First-principles data

diamond cubic Si (Fd-3m), Sb on Si's site next to interstitial N, net spin 0 μB at charge +2 and 1 μB at charge +1 by DD-r2SCAN => transition level above valence band (+2/+1) 0.09 eV, transition level below conduction band (+2/+1) 1.06 eV
cubic In2O3, sulfur-for-oxygen substitution (S_O), net magnetization 0 μB (q = +4), 1 μB (q = +3), metastable geometry for q = +4 by r²SCAN (remark: the same atoms are lower as another defect; one charge is never the lowest (negative U); one charge would lose its carrier to a band; this method missed its lab check) => transition level above valence band (+4/+3) -0.52 eV, transition level below conduction band (+4/+3) 2.18 eV
monoclinic ZrO2 (P21/c), Ca on Zr's site, in its lowest form at each charge by DD-r2SCAN (remark: a doubtful state; not checked against measurements) => transition level above valence band (0/-2) 1.58 eV, pressure coefficient of the transition level's height above the valence band (0/-2) 13 meV/GPa, pressure coefficient of the transition level's depth below the conduction band (0/-2) -11 meV/GPa
beta-Ga2O3 (C2/m), Ni on Ga's site, in its lowest form at each charge by r²SCAN (remark: not checked against measurements) => transition level above valence band (+1/0) 0.78 eV, pressure coefficient of the transition level's height above the valence band (+1/0) 16 meV/GPa, pressure coefficient of the transition level's depth below the conduction band (+1/0) 29 meV/GPa
O interstitial in amorphous In-Ga-Zn-O (In:Ga:Zn = 1:4:1), at a site where it rests at charge 0 as a peroxide ion, with O bonded to Ga at 1.85 Å, and O bonded to Ga at 1.87 Å, Ga at 2.26 Å by HSE (remark: a learned potential made the glass; not checked against measurements, and a related check on crystals missed; one site in one model; includes a lasting rearrangement of the glass) => transition level above valence band (0/-2) 1.39 eV
Se-substitutional F in freestanding ML 1T-PtSe2 by HSE (remark: such values missed their lab check) => transition level above valence band (+1/0) 0.74 eV, transition level below conduction band (+1/0) 1.24 eV, transition level relative to the vacuum level (+1/0) -5.40 eV, transition level above valence band (0/-1) 1.70 eV, transition level below conduction band (0/-1) 0.28 eV, transition level relative to the vacuum level (0/-1) -4.44 eV
ScAl7N8 (Cm), interstitial As, an ordered alloy by G₀W₀@r2SCAN + r2SCAN relaxation energies (remark: a lower state may be missing; the guest may have taken a host atom's site; the host's gap may be too narrow; not converged with the cell's size; not checked against measurements) => transition level above valence band (-1/-3) 5.13 eV
α-quartz SiO2 (P3221), B on Si's site, net spin 2 μB at charge +1 and 1 μB at charge 0, in a metastable form at charge +1 by HSE (remark: the same atoms are lower as another defect) => transition level above valence band (+1/0) 0.09 eV, transition level below conduction band (+1/0) 7.74 eV
baddeleyite-type HfO2, hydrogen–nitrogen complex (H_i–N_i), net magnetization 0 μB (q = +2), 1 μB (q = +1), metastable geometry for q = +1 by HISS (remark: one charge is never the lowest (negative U); this method missed its lab check) => transition level above valence band (+2/+1) 5.76 eV, transition level below conduction band (+2/+1) 0.82 eV
Cu2O (copper oxide) (Pn-3m, No. 224), indium-for-copper substitution (In_Cu) by r2SCAN with HSE06 band edges (remark: not converged with the cell's size; spin-orbit coupling matters here, and is left out; a charge may not be stable) => transition level above valence band (+2/+1) 0.20 eV, transition level below conduction band (+2/+1) 1.84 eV
Zn substitutional at the Mo site of freestanding single-layer 2H-MoS2 by r2SCAN+rVV10 (remark: such values missed their lab check) => transition level above valence band (+1/0) 0.07 eV, transition level below conduction band (+1/0) 1.70 eV, transition level relative to the vacuum level (+1/0) -6.09 eV, transition level above valence band (0/-1) 0.94 eV, transition level below conduction band (0/-1) 0.82 eV, transition level relative to the vacuum level (0/-1) -5.22 eV
zircon-type HfSiO4, phosphorus–vacancy complex (P_Si–V_O), ground-state configuration in each charge state by HSE (remark: not checked against measurements) => transition level above valence band (-1/-3) 5.88 eV, pressure coefficient of the transition level's height above the valence band (-1/-3) 24 meV/GPa, pressure coefficient of the transition level's depth below the conduction band (-1/-3) 0 meV/GPa
cubic InP (F-43m, No. 216), niobium-for-indium substitution (Nb_In) by HSE (remark: less sure for a partly filled d or f shell) => transition level above valence band (+1/0) 0.60 eV, transition level below conduction band (+1/0) 0.81 eV
zinc-blende SiGe, sulfur-for-silicon substitution (S_Si), atomically ordered alloy, global-minimum geometry for each charge state q by HSE (remark: not checked against measurements) => transition level above valence band (+1/0) 0.75 eV, pressure coefficient of the transition level's height above the valence band (+1/0) 0 meV/GPa, pressure coefficient of the transition level's depth below the conduction band (+1/0) -17 meV/GPa
alpha-Si3N4, iridium-for-silicon substitution (Ir_Si), 6c Wyckoff site, 4 N neighbors, mean distance 1.74 Å by DD-RSH-CAM (remark: not converged with the cell's size; spin-orbit coupling matters here, and is left out; less sure for a partly filled d or f shell; a charge may not be stable; the carriers may be the host's own) => transition level above valence band (+2/+1) 0.21 eV, transition level below conduction band (+2/+1) 7.04 eV
wurtzite AlN, iridium-for-aluminum substitution (Ir_Al) by HSE (remark: spin-orbit coupling matters here, and is left out; less sure for a partly filled d or f shell; a charge may not be stable; the host's gap may be too narrow) => transition level above valence band (-3/-4) 5.49 eV, transition level below conduction band (-3/-4) 0.11 eV
ZnInGaO4 (zinc indium gallium oxide) (R3m, No. 160), iridium-for-indium substitution (Ir_In) by DD-RSH-CAM (remark: spin-orbit coupling matters here, and is left out; less sure for a partly filled d or f shell; the carriers may be the host's own; a charge may not be stable; the host's gap may be too wide) => transition level above valence band (+4/+2) 0.87 eV, transition level below conduction band (+4/+2) 3.60 eV
4H-SiC (P6_3mc, No. 186), cadmium-for-silicon substitution (Cd_Si), ground-state configuration in each charge state by HSE (remark: not checked against measurements) => transition level above valence band (0/-1) 1.04 eV, pressure coefficient of the transition level's height above the valence band (0/-1) 3 meV/GPa, pressure coefficient of the transition level's depth below the conduction band (0/-1) -1 meV/GPa
Bi adatom defect in free-standing monolayer GaSe by dielectric-dependent range-separated hybrid r2SCAN (remark: the defect holds the carrier little better than the perfect sheet does; such values missed their lab check) => transition level above valence band (+2/+1) -0.22 eV, transition level below conduction band (+2/+1) 3.96 eV, transition level relative to the vacuum level (+2/+1) -7.01 eV
cubic CdS (F-43m, No. 216), fluorine in an interstitial position (F_i) by r2SCAN with HSE06 band edges (remark: a lower state may be missing) => transition level above valence band (+1/-1) 0.34 eV, transition level below conduction band (+1/-1) 1.76 eV
Sn-substitutional Pb in freestanding ML 1T-SnS2 by r2SCAN+rVV10 with spin–orbit coupling (remark: one charge is never the lowest in HSE06 (negative U); such values missed their lab check) => transition level above valence band (+2/+1) 0.07 eV, transition level below conduction band (+2/+1) 1.88 eV, transition level relative to the vacuum level (+2/+1) -7.04 eV, transition level above valence band (+1/0) -0.71 eV, transition level below conduction band (+1/0) 2.67 eV, transition level relative to the vacuum level (+1/0) -7.82 eV
a vacancy of As in free-standing monolayer arsenene (buckled honeycomb) by HSE (remark: depends on the cell's size; such values missed their lab check) => transition level above valence band (+1/0) 0.17 eV, transition level below conduction band (+1/0) 2.10 eV, transition level relative to the vacuum level (+1/0) -5.69 eV
h-BN (P6_3/mmc, No. 194), silicon-for-nitrogen substitution (Si_N) by G₀W₀@r2SCAN + r2SCAN+rVV10 relaxation energies (remark: an unsure finite-size correction; may be too deep; the host's gap may be too narrow; not converged with the cell's size; not checked against measurements) => transition level above valence band (+3/+1) 0.62 eV
cadmoselite (CdSe), indium-for-cadmium substitution (In_Cd) by r2SCAN+rVV10 with HSE06 band edges + a hydrogenic model with r2SCAN's band mass (remark: spin-orbit coupling matters here, and is left out; this method missed its lab check) => transition level above valence band (+1/0) 1.57 eV, transition level below conduction band (+1/0) 0.02 eV